formula; system; theory; remark; ¹¹¹Cd isotropic hyperfine coupling constant [MHz]; b(¹¹¹Cd) [A∥ = a + 2b] [MHz]
GaN; cadmium-scandium pair (Cd_Ga–Sc_Ga), charge 0, spin 1/2, about Cs symmetry, nucleus: Cd with 4 N at 2.14 to 2.28 Å, part of the defect, 2.28 Å from the atom with the most spin; PBEsol on HSE06 geometries; the isotropic part lacks core polarization; 132; -29.4
bixbyite In2O3; indium-site cadmium, charge +1, spin 1, on the In site with 6 O at a mean 2.19 Å, about C2 symmetry, nucleus: Cd with 6 O at 2.15 to 2.36 Å, part of the defect, 2.34 Å from the atom with the most spin; r2SCAN on HSE06 geometries; "a lower, rearranged state exists; the isotropic part lacks core polarization"; 318; 9.08